{"formula": "HfPtPd2", "sg": "I4/mmm", "case": "(100) surface, 5.9 Å film", "xc": "HSE06", "remark": "doubtful: it includes the strain energy of another functional's geometry", "E_surf [J/m^2]": 2.04}
{"formula": "tetragonal Ag4Cu3(100) surface", "sg": "I4mm, tetragonal", "case": "7.1 Å film", "xc": "HSE06", "remark": "doubtful: it includes the strain energy of another functional's geometry", "E_surf [J/m^2]": 1.04}
{"formula": "ScAgGe", "sg": "P-6m2", "case": "(11-20) surface, 10.8 Å film", "xc": "HSE06", "remark": "doubtful: it includes the strain energy of another functional's geometry", "E_surf [J/m^2]": 1.32}
{"formula": "tetragonal YGeS(100) surface", "sg": "I4/mmm, tetragonal", "case": "3.7 Å film", "xc": "HSE06", "remark": "doubtful: it includes the strain energy of another functional's geometry", "E_surf [J/m^2]": 0.81}